Compound; Space group; Case; Functional; Remark; Result
Al2SiO5 on GaN(0001); -; model's 14 Ga atoms bonded to three N and one O in the GaN in a stack; PBEsol on HSE06 geometries; "atoms' shifts narrowly missed their lab check; one small model of the interface"; "mean initial-state Ga 2p binding-energy shift (relative to the mean line inside the GaN) -0.05 eV; lowest initial-state Ga 2p binding-energy shift (relative to the mean line inside the GaN) -0.44 eV; highest initial-state Ga 2p binding-energy shift (relative to the mean line inside the GaN) 0.24 eV"
amorphous Ga2O3; -; "O atom (neighbours Ga at 1.78 Å (which has 4 O), Ga at 1.82 Å (4 O); 2.53 Å from the defect) at interstitial H (charge -1; as H on metal; nearest metals Ga at 1.6 Å, Ga at 2.2 Å, Ga at 2.5 Å, Ga at 2.6 Å and Ga at 3.2 Å)"; r2SCAN; "not checked against measurements; a learned potential made the glass; usually not the lowest form at this charge; includes a lasting rearrangement of the glass; without the cell's charged background, about 0.2 eV higher per unit of positive charge; with the core hole its sign may differ"; "initial-state O 1s binding-energy shift (relative to its element's mean in the defect-free film) -0.95 eV; initial-state O 1s binding-energy shift (relative to the same atom without the defect) -1.20 eV"
3C-SiC; -; yttrium atom occupying a silicon lattice site (Y_Si), charge -1, no free-carrier scattering, 1e20 defects/cm³; r²SCAN + T-matrix and Boltzmann transport; "this method missed its lab check on dopants that give free carriers; may not be converged in the phonon mesh"; lattice thermal conductivity at 300 K (with only the defect's mass change) 240 W/(m K)
RhSi; #62; nitrogen hopping between interstitial positions; r²SCAN+rVV10 on rescaled r²SCAN geometries; not checked against measurements; "migration barrier for diffusion in three dimensions (without zero-point energy) 1.71 eV; migration barrier for diffusion in three dimensions (with zero-point energy from r2SCAN) 1.67 eV"
ZnO (space group P63mc) doped with 1.2×10²¹ cm⁻³ Y (2.78% of the Zn sublattice); -; periodic array of neutral dopants, at the undoped r2SCAN lattice, no spin-orbit coupling; LAK on r²SCAN geometries; the same calculation in HSE06 missed its lab check; "rise of the absorption edge (undoped host with as many electrons in rigid bands) 1.319 eV; optical effective mass (undoped host with as many electrons in rigid bands) 0.469 m_e; unscreened plasma energy (undoped host with as many electrons in rigid bands) 1.86 eV"
the gas-phase ion-pair formation e⁻ + SnMe2(OMe) → SnMe2⁺ + OCH3⁻ + e⁻; -; -; r²SCAN-D4//ωB97X-D3(BJ); not checked against measurements; thermochemical threshold energy at 0 K 8.42 eV
the gas-phase addition Nb((CH3)3CN)(N(CH3)2)3 + SiH4 → NbH(SiH3NC(CH3)3)(N(CH3)2)3; -; -; ωB97M-V//ωB97X-D3(BJ); not checked against measurements; activation enthalpy at 298 K (from separated reactants, singlet path) 57.8 kJ/mol
Si dangling bond (backed by two Si and one O) with added OH near the interface of La-doped HfO2/SiO2 on Si(001); -; 0.4 Å into the Si from interface 4, the lower (001) face of Si against SiO2; r2SCAN; "one site in one model; the site was built around H, so may be tight; a lower structure may be missing; not checked against measurements"; "passivation reaction energy (negative if exothermic) exchanging atoms with O2 molecules and H2 molecules (Fermi level at mid-gap of Si) -4.78 eV; passivation reaction energy (negative if exothermic) from H2O, releasing 1/2 H2 (Fermi level at mid-gap of Si) -2.29 eV"
amorphous In-Zn mixed oxide with a molar In-to-Zn ratio of 2:1; -; "Zn atom (neighbours O at 1.81, 1.86 and 1.98 Å; nearest metal Zn at 2.86 Å; 2.28 Å from the defect) at an O vacancy (charge +2; the missing O was bonded to 1 In and 3 Zn; nearest metals Zn at 2.0 Å, Zn at 2.0 Å, Zn at 2.3 Å, In at 2.7 Å and In at 3.3 Å)"; LAK on r²SCAN geometries; "such values missed their lab check; a learned potential made the glass"; "quadrupole coupling C_Q of ⁶⁷Zn 51.2 MHz; field-gradient asymmetry η 0.74"
2H-AlN; -; interstitial carbon atom (C_i), net spin 0 μB at charge +4 and 1 μB at charge +3; DD-r²SCAN; "one charge is never the lowest (negative U); the same atoms are lower as another defect; an unsure charge correction"; "transition level above valence band (+4/+3) 1.62 eV; transition level below conduction band (+4/+3) 5.03 eV"
electron-impact fragmentation of BCl(OH) gas into the positive ion BCl⁺ and the negative ion OH⁻; -; -; B2GP-PLYP-D3(BJ)//ωB97X-D3(BJ); not checked against measurements; thermochemical threshold energy at 0 K 12.70 eV
diamond cubic Si; #227; silicon-tin pair (Si_i–Sn_Si), net spin 0 μB at charge +2 and 1 μB at charge +1; DD-r²SCAN; "one charge is never the lowest (negative U); such values missed their lab check"; emission width at 0 K (hole capture at charge +1) 0.20 eV